| Formula | Space group | Method | Calculated electronic band gap [eV] | experimental value |
|---|---|---|---|---|
| Ga4AlSb5 | R3m, no. 160 | GW (G₀W₀@r2SCAN) | 0.92 | Al0.2Ga0.8Sb (alloy, F-43m): band gap 0.94 eV (300 K, cast ingot, p-type 8.6e17 to 2.8e18 cm-3, optical) |
| LiSr2PuO6 | P21/c, no. 14 | HSE06 hybrid DFT | 3.39 | - |
| MgZnSi2P4 | I-4, no. 82 | GW (G₀W₀@r2SCAN) | 2.22 | - |
| Cs4ZnGe2O7 | P-1, no. 2 | HSE06 hybrid DFT | 4.02 | - |
| Na2MgMnF6 | P21/c, no. 14 | HSE06 hybrid DFT | 5.31 | - |
| LaNbRh2Sb2 | Pmn21, no. 31 | HSE06 hybrid DFT | 1.02 | - |
| Y8As3NSe4 | R-3m, no. 166 | r2SCAN meta-GGA | 0.00 | - |
| Zr4TiRu5 | P4/mmm | r2SCAN meta-GGA | 0.00 | - |
| Cs6WP4 | P63mc, no. 186 | HSE06 hybrid DFT | 1.09 | - |
| MoRh2Cu | Pmmn, no. 59 | r2SCAN meta-GGA | 0.00 | - |
| Hg3CrO2F6 | C2/m, no. 12 | HSE06 hybrid DFT | 2.52 | - |
| MgPd2Ga | Cmcm, no. 63 | r2SCAN meta-GGA | 0.00 | - |
| Y2Rh3IrP4 | P-4m2, no. 115 | r2SCAN meta-GGA | 0.00 | - |
| CdCN3H6Br3 | C2/c, no. 15 | HSE06 hybrid DFT | 4.48 | - |
| Cr2SnGeO8 | C2/m, no. 12 | HSE06 hybrid DFT | 1.75 | - |
| TlGeIrO6 | P-31c, no. 163 | r2SCAN meta-GGA | 0.13 | - |